First-principles data

With DFT-r2SCAN, we obtain for cubic Sr₂HfRhO₆ (#225) (pressurized to 10 GPa) a density of electronic states g(E) within roughly 0.2 eV on either side of the Fermi level of 0.483 states/eV per atom.

With vdW-DF, we obtain for trigonal NiGeS₃ (#162) (remark: doubtful) a density of electronic states g(E) within roughly 0.2 eV on either side of the Fermi level of 0.529 states/eV per atom.

Calculations on cubic cesium lead bromide (uniaxially strained by -3% along [001]) with DFT-PBEsol yield a calculated band gap of 1.22 eV.

Calculations on orthorhombic Ba₂SnBi₂ (#71) with DFT-PBEsol yield a volume per atom of 36.8 Å³/atom.

Calculations on trigonal SrCu₂GeSb₂ (#164) with r2SCAN+SOC yield a ΔHf of -0.23 eV atom⁻¹.

With DFT-PBEsol, we obtain for rhombohedral Y₂MnZrS₆ (#146) (↑↑↓ spin order) a net spin moment of 0.17 μB per atom.

With DFT-PBEsol, we obtain for monoclinic Sr₁₂Si₃GeO₄ (#6) (uniaxially strained by +3% along [001]) an effective mass of electrons of 0.16 m_0.

With DD-r2SCANH, we obtain for cubic KLaHfTiO₆ (#216) a calculated lowest direct band-gap energy E_dir of 4.520 eV.